PBEsol on rescaled r2SCAN geometries gives a substrate-free layer, 1.14 nm thick, parallel to the (10-10) plane of Cu2Al3 (P-3m1) (10-atomic-layer slab with two Al-terminated surfaces) a density of states at the Fermi level of 0.307 states/(eV atom).

RPBE on rescaled r2SCAN geometries gives a free-standing 2.92 nm thick (110) film of PtAl2 (Fm-3m) (14 atomic layers) a density of states at the Fermi level of 0.407 states/(eV atom).

LDA on PBEsol geometries gives a random distribution of Sb on the Si sublattice of NiSi (Pnma) (Si-site fraction 24%, overall site fraction 12.0/100) (remark: a cell changed shape, which a film might not allow) a density of states at the Fermi level of 0.38 states/(eV atom).

RPBE on rescaled r2SCAN geometries predicts that a substrate-free layer, 1.19 nm thick, parallel to the (111) plane of Ag (Fm-3m) (slab of 5 atomic layers, ordered F adlayer (6.9 atoms/nm²) on the top surface) has a N(EF) per atom of the conductor of 0.276 states/(eV atom).

r2SCAN on PBEsol geometries gives a random distribution of Ru on the Ni sublattice of NiAl (Pm-3m) (Ni-site fraction 6%, overall site fraction 2.8/100) a density of states at the Fermi level of 0.42 states/(eV atom).